Calculated properties

## (101) LaMn2Si2 surface (I4/mmm), film 11.1 angstroms in thickness
BLYP results
density of states N(E) averaged over approximately EF ± 0.2 eV: 0.846 states/eV per atom
DOS spin polarization near EF: -3.27 %
largest on-site spin moment: 2.583 μB

## GeSi2 (Cm), arsenic atom occupying a silicon lattice site (site 8 of 8), 1 in every 16 substituted
DFT-PBE results
calculated ε(lowest unoccupied) − ε(highest occupied): 0.000 eV